DFT results

Formula & Theory & Remark & Minimum adatom–W distance at the TS of the lowest-barrier hop [Å] & z$_{TS}$ − z$_{top}$(clean) for the lowest-barrier hop [Å] & Bader charge at the saddle point of the lowest-barrier hop [e] & Magnitude of the Hirshfeld atomic spin population N↑ − N↓ of the adatom at the easiest hop's saddle point [Bohr magnetons] \\
\hline
single Mo adatom on a 2-ML pseudomorphic W film on Mo(110) & r²SCAN+rVV10 & the added element's arrangement is assumed & 2.38 & 1.89 & -0.02 & 0.00 \\